Task: estimate the G0W0@ωB97X-D3(BJ)//ωB97X-D3(BJ) result for gaseous GaCl2(hmds) (name: (bis(trimethylsilyl)amido)dichlorogallium) (remark: not checked against measurements).
Answer: ionization energy of occupied level 20, counted from the highest, degenerate levels grouped 23.2 eV, ionization energy of occupied level 21, counted from the highest, degenerate levels grouped 24.3 eV, ionization energy of occupied level 22, counted from the highest, degenerate levels grouped 24.7 eV, ionization energy of occupied level 23, counted from the highest, degenerate levels grouped 25.3 eV, ionization energy of occupied level 24, counted from the highest, degenerate levels grouped 27.3 eV and ionization energy of occupied level 25, counted from the highest, degenerate levels grouped 27.4 eV

Q: What does G0W0@ωB97X-D3(BJ)//ωB97X-D3(BJ) give for gaseous InCl2(NMe2) (name: dichloro(dimethylamido)indium) (remark: not checked against measurements)?
A: The ionization energy of occupied level 20, counted from the highest, degenerate levels grouped is 28.0 eV.